DFT results

compound & system & method & remark & result \\
\hline
amorphous SiO2 with 4.1 OH per nm² & tricarbonyl(cycloheptatriene)molybdenum adsorbed on a full inhibitor layer of butylphosphonic acid (bound by BuPO3H2 + OH* → PC4H10O3* + H2O; 3.4 per nm²), less one molecule per cell,, 1.45 nm² cell & transition-state theory on HSE06-D3(BJ)//r²SCAN+rVV10 & not checked against measurements; one patch of a glass that a learned potential made; the slab has a lower form; with estimated vibrations & Arrhenius activation energy of molecular desorption (250 °C) 0.60 eV; log10 of the rate constant of molecular desorption in s⁻¹ (150 °C) 10.8; log10 of the rate constant of molecular desorption in s⁻¹ (250 °C) 12.1; log10 of the rate constant of molecular desorption in s⁻¹ (350 °C) 13.1 \\
amorphous Al$_2$O$_3$ surface with an OH density of 7.2 nm⁻² & bis(ethylbenzene)molybdenum adsorbed on a full inhibitor layer of bis(dimethylamino)dimethylsilane (bound by SiMe2(NMe2)2 + H* → SiC4H12N* + C2H7N; 1.8 per nm²), less one molecule per cell,, simulation cell cross-section 1.11 nm² & transition-state theory on r²SCAN+rVV10 & not checked against measurements; crowded by its periodic images; one patch of a glass that a learned potential made; the slab has a lower form; with estimated vibrations & Arrhenius activation energy of molecular desorption (250 °C) 1.23 eV; log10 of the prefactor of molecular desorption in s⁻¹ (250 °C) 18.4; log10 of the rate constant of molecular desorption in s⁻¹ (150 °C) 3.8; log10 of the rate constant of molecular desorption in s⁻¹ (250 °C) 6.6; log10 of the rate constant of molecular desorption in s⁻¹ (350 °C) 8.5 \\
Cu$_2$O(100) with a bridging OH density of 5.6 nm⁻², as a model of the native oxide on Cu & bis(ethylcyclopentadienyl)ruthenium adsorbed on a full inhibitor layer of bis(dimethylamino)dimethylsilane (bound by SiMe2(NMe2)2 + H* → SiC4H12N* + C2H7N; 1.4 per nm²), less one molecule per cell,, simulation cell cross-section 1.43 nm² & transition-state theory on rev-vdW-DF2//r²SCAN+rVV10 & not checked against measurements; with estimated vibrations & Arrhenius activation energy of molecular desorption (250 °C) 0.94 eV; log10 of the rate constant of molecular desorption in s⁻¹ (150 °C) 7.1; log10 of the rate constant of molecular desorption in s⁻¹ (250 °C) 9.2; log10 of the rate constant of molecular desorption in s⁻¹ (350 °C) 10.7 \\
bare Mo(110) & bis(diethylamino)silane adsorbed, 1.12 nm² cell & transition-state theory on optB88-vdW//r²SCAN+rVV10 & not checked against measurements; crowded by its periodic images & Arrhenius activation energy of molecular desorption (250 °C) 3.18 eV; log10 of the rate constant of molecular desorption in s⁻¹ (150 °C) -17.4; log10 of the rate constant of molecular desorption in s⁻¹ (250 °C) -10.1; log10 of the rate constant of molecular desorption in s⁻¹ (350 °C) -5.2; log10 of the rate constant of molecular desorption in s⁻¹ (450 °C) -1.7 \\
amorphous TiO$_2$ surface with an OH density of 4.1 nm⁻² & MoO2Cl2 adsorbed on a full inhibitor layer of butylphosphonic acid (bound by BuPO3H2 + OH* → PC4H10O3* + H2O; 3.4 per nm²), less one molecule per cell,, simulation cell cross-section 1.46 nm² & transition-state theory on r²SCAN+rVV10 & not checked against measurements; one patch of a glass that a learned potential made; the reference layer relaxed to a lower form; with estimated vibrations & Arrhenius activation energy of molecular desorption (400 °C) 0.86 eV; log10 of the prefactor of molecular desorption in s⁻¹ (400 °C) 17.9; log10 of the rate constant of molecular desorption in s⁻¹ (250 °C) 9.5; log10 of the rate constant of molecular desorption in s⁻¹ (400 °C) 11.4; log10 of the rate constant of molecular desorption in s⁻¹ (550 °C) 12.6 \\
amorphous WO$_3$ slab with a surface OH density of 4.1 per nm², modeling the native oxide on tungsten & MoOF4 adsorbed, simulation cell cross-section 1.46 nm² & transition-state theory on optB88-vdW//r²SCAN+rVV10 & not checked against measurements; one patch of a glass that a learned potential made & Arrhenius activation energy of molecular desorption (250 °C) 0.86 eV; log10 of the rate constant of molecular desorption in s⁻¹ (150 °C) 6.8; log10 of the rate constant of molecular desorption in s⁻¹ (250 °C) 8.7; log10 of the rate constant of molecular desorption in s⁻¹ (350 °C) 10.1; log10 of the rate constant of molecular desorption in s⁻¹ (450 °C) 11.0 \\
amorphous Si3N4 with 4.3 NH2 and 4.3 NH per nm² & MoO2Cl2 adsorbed on a full inhibitor layer of butylamine (bound by BuNH2 → C4H11N*; 1.7 per nm²), 1.16 nm² cell & transition-state theory on HSE06-D3(BJ)//r²SCAN+rVV10 & not checked against measurements; one patch of a glass that a learned potential made; the slab has a lower form; with estimated vibrations & Arrhenius activation energy of molecular desorption (400 °C) 1.88 eV; log10 of the rate constant of molecular desorption in s⁻¹ (250 °C) -1.2; log10 of the rate constant of molecular desorption in s⁻¹ (400 °C) 2.9; log10 of the rate constant of molecular desorption in s⁻¹ (550 °C) 5.4 \\
bare ruthenium(0001) & bis(ethylcyclopentadienyl)ruthenium adsorbed on a full inhibitor layer of hexafluoroacetylacetone (enol) (bound by Hhfac → C5HO2F6* + ½ H2; 2.5 per nm²), less one molecule per cell,, simulation cell cross-section 1.57 nm² & transition-state theory on r²SCAN+rVV10 & not checked against measurements; with estimated vibrations & Arrhenius activation energy of molecular desorption (250 °C) 1.62 eV; log10 of the prefactor of molecular desorption in s⁻¹ (250 °C) 18.5; log10 of the rate constant of molecular desorption in s⁻¹ (150 °C) -0.9; log10 of the rate constant of molecular desorption in s⁻¹ (250 °C) 2.9; log10 of the rate constant of molecular desorption in s⁻¹ (350 °C) 5.4 \\
amorphous HfO$_2$ surface with an OH density of 6.7 nm⁻² & MoO2Br2 adsorbed, simulation cell cross-section 1.19 nm² & transition-state theory on optB88-vdW//r²SCAN+rVV10 & not checked against measurements; one patch of a glass that a learned potential made & Arrhenius activation energy of molecular desorption (250 °C) 1.65 eV; log10 of the rate constant of molecular desorption in s⁻¹ (150 °C) -1.3; log10 of the rate constant of molecular desorption in s⁻¹ (250 °C) 2.4; log10 of the rate constant of molecular desorption in s⁻¹ (350 °C) 5.0; log10 of the rate constant of molecular desorption in s⁻¹ (450 °C) 6.8 \\
bare W(110) & MoOF4 adsorbed on a full inhibitor layer of acetic acid (bound by AcOH → C2H3O2* + ½ H2; 7.4 per nm²), less one molecule per cell,, 1.48 nm² cell & transition-state theory on rev-vdW-DF2//r²SCAN+rVV10 & not checked against measurements; the inhibitors move aside, over an unknown barrier; with estimated vibrations & Arrhenius activation energy of molecular desorption (400 °C) 0.94 eV; log10 of the rate constant of molecular desorption in s⁻¹ (250 °C) 9.4; log10 of the rate constant of molecular desorption in s⁻¹ (400 °C) 11.5; log10 of the rate constant of molecular desorption in s⁻¹ (550 °C) 12.7 \\
bare copper(111) & MoCl5 adsorbed on a full inhibitor layer of 3-hexyne (bound by hexyne → C6H9* + ½ H2; 2.7 per nm²), less one molecule per cell,, simulation cell cross-section 1.48 nm² & transition-state theory on r²SCAN+rVV10 & not checked against measurements; the inhibitors move aside, over an unknown barrier; with estimated vibrations & Arrhenius activation energy of molecular desorption (400 °C) 3.65 eV; log10 of the prefactor of molecular desorption in s⁻¹ (400 °C) 17.7; log10 of the rate constant of molecular desorption in s⁻¹ (250 °C) -17.5; log10 of the rate constant of molecular desorption in s⁻¹ (400 °C) -9.6; log10 of the rate constant of molecular desorption in s⁻¹ (550 °C) -4.7 \\
clean TiN(100) & HfCl4 adsorbed on a full inhibitor layer of aniline (bound by aniline → C6H6N* + ½ H2; 4.5 per nm²), less one molecule per cell,, simulation cell cross-section 1.78 nm² & transition-state theory on r²SCAN+rVV10 & not checked against measurements; with estimated vibrations & Arrhenius activation energy of molecular desorption (250 °C) 0.63 eV; log10 of the prefactor of molecular desorption in s⁻¹ (250 °C) 16.9; log10 of the rate constant of molecular desorption in s⁻¹ (150 °C) 9.4; log10 of the rate constant of molecular desorption in s⁻¹ (250 °C) 10.9; log10 of the rate constant of molecular desorption in s⁻¹ (350 °C) 11.8 \\
bare C54 TiSi$_2$(001) surface & tricarbonyl(trimethylenemethane)ruthenium adsorbed on a full inhibitor layer of bis(dimethylamino)dimethylsilane (bound by SiMe2(NMe2)2 → SiC4H12N* + C2H6N*; 1.3 per nm²), less one molecule per cell,, simulation cell cross-section 1.57 nm² & transition-state theory on rev-vdW-DF2//r²SCAN+rVV10 & not checked against measurements; the slab has a lower form; with estimated vibrations & Arrhenius activation energy of molecular desorption (250 °C) 1.84 eV; log10 of the rate constant of molecular desorption in s⁻¹ (150 °C) -2.7; log10 of the rate constant of molecular desorption in s⁻¹ (250 °C) 1.5; log10 of the rate constant of molecular desorption in s⁻¹ (350 °C) 4.3 \\
bare platinum(111) & tetrakis(dimethylamido)hafnium adsorbed on a full inhibitor layer of trimethoxy(propyl)silane (bound by Si(nPr)(OMe)3 → SiC6H15O3* + ½ H2; 1.8 per nm²), less one molecule per cell,, simulation cell cross-section 1.67 nm² & transition-state theory on r²SCAN+rVV10 & not checked against measurements; with estimated vibrations & Arrhenius activation energy of molecular desorption (250 °C) 3.53 eV; log10 of the prefactor of molecular desorption in s⁻¹ (250 °C) 23.0; log10 of the rate constant of molecular desorption in s⁻¹ (150 °C) -19.1; log10 of the rate constant of molecular desorption in s⁻¹ (250 °C) -11.1; log10 of the rate constant of molecular desorption in s⁻¹ (350 °C) -5.6 \\
monoclinic ZrO$_2$($\bar{1}$11), hydroxylated (4.5 bridging OH per nm²) & bis(ethylcyclopentadienyl)ruthenium adsorbed on a full inhibitor layer of acetylacetone (enol) (bound by Hacac + OH* → C5H7O2* + H2O; 3.0 per nm²), less one molecule per cell,, simulation cell cross-section 1.33 nm² & transition-state theory on r²SCAN+rVV10 & not checked against measurements; the reference layer relaxed to a lower form; with estimated vibrations & Arrhenius activation energy of molecular desorption (250 °C) 0.80 eV; log10 of the prefactor of molecular desorption in s⁻¹ (250 °C) 18.2; log10 of the rate constant of molecular desorption in s⁻¹ (150 °C) 8.7; log10 of the rate constant of molecular desorption in s⁻¹ (250 °C) 10.6; log10 of the rate constant of molecular desorption in s⁻¹ (350 °C) 11.8 \\
amorphous Si$_2$N$_2$O functionalized with NH$_2$ at 1.7/nm², OH at 3.4/nm² and NH at 3.4/nm² & PH3 adsorbed, simulation cell cross-section 1.18 nm² & transition-state theory on r²SCAN+rVV10 & not checked against measurements; one patch of a glass that a learned potential made; the slab has a lower form & Arrhenius activation energy of molecular desorption (250 °C) 0.22 eV; log10 of the prefactor of molecular desorption in s⁻¹ (250 °C) 14.4; log10 of the rate constant of molecular desorption in s⁻¹ (150 °C) 11.7; log10 of the rate constant of molecular desorption in s⁻¹ (250 °C) 12.3; log10 of the rate constant of molecular desorption in s⁻¹ (350 °C) 12.6; log10 of the rate constant of molecular desorption in s⁻¹ (450 °C) 12.8 \\
amorphous Ta$_2$O$_5$ surface with an OH density of 4.7 nm⁻² & ethanol adsorbed, simulation cell cross-section 1.27 nm² & transition-state theory on rev-vdW-DF2//r²SCAN+rVV10 & not checked against measurements; one patch of a glass that a learned potential made; the slab has a lower form & Arrhenius activation energy of molecular desorption (250 °C) 0.93 eV; log10 of the rate constant of molecular desorption in s⁻¹ (150 °C) 6.0; log10 of the rate constant of molecular desorption in s⁻¹ (250 °C) 8.1; log10 of the rate constant of molecular desorption in s⁻¹ (350 °C) 9.6; log10 of the rate constant of molecular desorption in s⁻¹ (450 °C) 10.6 \\